{"compound": "Si", "space_group": "No. 227", "system": "Pb on Si's site at the 90° Shockley partial, Burgers vector 1/6⟨112⟩, line along ⟨110⟩, glide plane (111), core structure: glide set, with the single-period reconstruction, one defect per 15.4 Å of line", "method": "r2SCAN meta-GGA", "nearest-neighbor distance of Pb in bulk, q = 0 [Å]": 2.58, "Lowdin charge of Pb, bulk defect in charge state 0 [e]": 0.08, "relaxation volume in the bulk, charge state 0 [Å3]": 14.3}